First-principles data

r²SCAN+D3(BJ) run on monoclinic Hg₃Zn₃S₄Te₂ in Cm finished: enthalpy of formation = -0.47 eV/atom
PET-OMat-S (machine-learned potential) run on orthorhombic ordered Mg₁.₅Zn₀.₅Cu in Cmmm finished: enthalpy of formation = -0.09 eV/atom
PBEsol run on cubic Li₆PO₅F in F4̄3m finished: enthalpy of formation = -2.29 eV/atom
RPA@r²SCAN run on cubic BTaO₄ in F4̄3m finished: enthalpy of formation = -2.66 eV/atom
rVV10 run on SrPb2O2I2 in C2/m finished: enthalpy of formation = -1.66 eV/atom
MS2 run on trigonal LiInSb in P3̄m1 (remark: doubtful: it includes the strain energy of another functional's geometry) finished: enthalpy of formation = -0.30 eV/atom
PET-MAD-S 1.6 (machine-learned potential) run on TiZrSnSe6 in R3 (remark: doubtful: it includes the strain energy of another functional's geometry) finished: enthalpy of formation = -1.06 eV/atom
r²SCAN run on cubic VCo in Pm3̄m finished: enthalpy of formation = -0.17 eV/atom